Hf1 Si2 Ta1 (space group #47); PBE; near-Fermi-level density of states (DOS, window half-width ≈ 0.2 eV): 0.495 states/eV per atom; average electron speed at the Fermi level: 6.006 10⁵ m/s
AgZn (space group R-3m); PBE+D4; near-Fermi-level density of states (DOS, window half-width ≈ 0.2 eV): 0.268 states/eV per atom; average electron speed at the Fermi level: 12.71 10⁵ m/s
Ge5 Pb3 (space group #25), same cell size and shape as Sn3Ge5; PBEsol; near-Fermi-level density of states (DOS, window half-width ≈ 0.2 eV): 0.165 states/eV per atom
Au2 In3 Pd1 (space group #156), same cell size and shape as NiAu2In3; PW91 (remark: doubtful); near-Fermi-level density of states (DOS, window half-width ≈ 0.2 eV): 0.289 states/eV per atom
Ni2 Si3 Ta1 Ti2 (space group #6), same cell size and shape as HfTi2Ni2Si3; LDA; near-Fermi-level density of states (DOS, window half-width ≈ 0.2 eV): 0.930 states/eV per atom
Hf1 N5 Ti2 V2 (space group #71), [100]–[001] shear strain: +1.5%; PBE; near-Fermi-level density of states (DOS, window half-width ≈ 0.2 eV): 0.633 states/eV per atom
Bi1 Cu1 O2 (space group #99), at p = 4 GPa; PBE; near-Fermi-level density of states (DOS, window half-width ≈ 0.2 eV): 0.189 states/eV per atom; average electron speed at the Fermi level: 5.241 10⁵ m/s
ordered In0.25Al0.75As (space group #10), at p = 5 GPa; rev-vdW-DF2; near-Fermi-level density of states (DOS, window half-width ≈ 0.2 eV): 0.283 states/eV per atom